Nowotny–Juza lithium zinc phosphide, (110) face, t_film = 10.2 Å / DFT (PBE) / mean distance to the nearest neighbour: 2.441 Å / distance between the film's outermost nuclei: 8.520 Å / shortest distance between two atoms: 2.366 Å
rhombohedral ordered Mg₀.₅Hg₀.₅Se₀.₅Te₀.₅ (R3m, no. 160), (112̄0) face, t_film = 4.4 Å / r2SCAN meta-GGA / ionization energy: 5.8 eV
tetragonal Nb₄CN₂ (I4/mmm, no. 139), (100) face, t_film = 6.6 Å / PET-OMAD-S (machine-learned potential) / surface energy: 1.6 J/m2
PbHCl (P63/mmc), (11-20) surface, 3.9 Å film / DFT (PBEsol) / electron affinity: 3.8 eV
hexagonal close-packed ruthenium, (0001) face, t_film = 12.9 Å / RPBE / surface energy: 2.4 J/m2
cubic Ni₄TiSiO₈ (F4̄3m, no. 216) / r2SCAN+rVV10 / net magnetic moment: 0.6 μB/atom
B20 PdAl / DFT (PBE) / density of states within about 0.2 eV of the Fermi level: 0.264 states/eV per atom
WVS2Te2 (P3m1), Br substituting for Te (next to 3 V), 1 in 8 / DFT-LDA / net spin moment of the cell: 0.755 μB / largest spin moment on one atom: 0.173 μB